Calculated properties

SnGeSeTe (space group Pmc2₁, no. 26) | DFT-PBE (remark: doubtful) | CBM effective mass 0.18 m0